MgCo4(P2O7)4 (P1) by r2SCAN+U → number of 3d electrons per cobalt atom in filled states 6.8, mean energy of the filled cobalt 3d states measured from the valence band edge -4.54 eV, number of 3p electrons per phosphorus atom in filled states 1.1, mean energy of the filled phosphorus 3p states measured from the valence band edge -5.49 eV, number of 2p electrons per oxygen atom in filled states 5.0, mean energy of the filled oxygen 2p states measured from the valence band edge -3.10 eV
CdSO4·H2O (#14) by r²SCAN → number of 2p electrons per oxygen atom in filled states 5.0, mean energy of the filled oxygen 2p states measured from the valence band edge -3.12 eV
Li2NiCr(PO4)2 (#11) by r2SCAN+U → number of 2p electrons per oxygen atom in filled states 5.1, mean energy of the filled oxygen 2p states measured from the valence band edge -6.11 eV
Ta2W (#63) by r²SCAN → number of 5d electrons per tantalum atom in filled states 4.0, EF-referenced center of mass of the occupied Ta 5d partial DOS -1.97 eV, number of 5d electrons per tungsten atom in filled states 5.0, EF-referenced center of mass of the occupied W 5d partial DOS -1.98 eV
IrVTe4 (#31) by r2SCAN+rVV10 → number of 5p electrons per tellurium atom in filled states 4.2, EF-referenced center of mass of the occupied Te 5p partial DOS -3.12 eV
La2Pt6As (C2/m) by r²SCAN → number of 5d electrons per lanthanum atom in filled states 2.1, EF-referenced center of mass of the occupied La 5d partial DOS -3.54 eV, number of 4f electrons per lanthanum atom in filled states 0.2, EF-referenced center of mass of the occupied La 4f partial DOS -2.68 eV, number of 5d electrons per platinum atom in filled states 8.9, EF-referenced center of mass of the occupied Pt 5d partial DOS -3.44 eV
SrLaAgTeSe2 (Cmcm) by r2SCAN+rVV10 → number of 4d electrons per silver atom in filled states 9.8, mean energy of the filled silver 4d states measured from the valence band edge -4.09 eV, number of 5d electrons per lanthanum atom in filled states 1.9, number of 4f electrons per lanthanum atom in filled states 0.2, mean energy of the filled lanthanum 4f states measured from the valence band edge -1.24 eV, number of 5s electrons per tellurium atom in filled states 1.8
LaInO3 (#167) by r²SCAN → number of 5d electrons per lanthanum atom in filled states 1.2, mean energy of the filled lanthanum 5d states measured from the valence band edge -2.14 eV, number of 4f electrons per lanthanum atom in filled states 0.2, mean energy of the filled lanthanum 4f states measured from the valence band edge -1.45 eV, number of 5s electrons per indium atom in filled states 0.5, mean energy of the filled indium 5s states measured from the valence band edge -4.84 eV
Ca3CeTh2P6 (C2/m) by r2SCAN+rVV10 → number of 3p electrons per phosphorus atom in filled states 4.1, mean energy of the filled phosphorus 3p states measured from the valence band edge -1.32 eV
OsC6N4H8Cl4 (P-1) by r2SCAN+rVV10 → number of 5d electrons per osmium atom in filled states 6.0, mean energy of the filled osmium 5d states measured from the valence band edge -3.18 eV, number of 2p electrons per carbon atom in filled states 2.8, mean energy of the filled carbon 2p states measured from the valence band edge -5.33 eV, number of 2p electrons per nitrogen atom in filled states 3.3, mean energy of the filled nitrogen 2p states measured from the valence band edge -6.49 eV
SrLa2PtO5 (#127) by r²SCAN → number of 2p electrons per oxygen atom in filled states 4.9, mean energy of the filled oxygen 2p states measured from the valence band edge -3.10 eV
K2Cd(TeO3)2 (#166) by r²SCAN → number of 3p electrons per potassium atom in filled states 6.0, mean energy of the filled potassium 3p states measured from the valence band edge -11.73 eV, number of 4d electrons per cadmium atom in filled states 9.9, mean energy of the filled cadmium 4d states measured from the valence band edge -6.05 eV, number of 5s electrons per tellurium atom in filled states 1.2, mean energy of the filled tellurium 5s states measured from the valence band edge -7.79 eV